With HSE06 on r2SCAN geometries, we obtain for an O atom (bonded to 3 Ga and 1 Zn; 3.47 Å from the defect) at interstitial H (charge -1; as H on metal; nearest metals Zn at 1.7 Å, Ga at 1.7 Å, Zn at 2.5 Å, Ga at 2.9 Å and Ga at 3.1 Å) in amorphous Ga-Zn oxide (Ga:Zn = 5:1) (remark: such values missed their lab check; a learned potential made the glass; usually not the lowest form at this charge) a ¹⁷O quadrupole coupling C_Q (eQV_zz/h) of 3.52 MHz.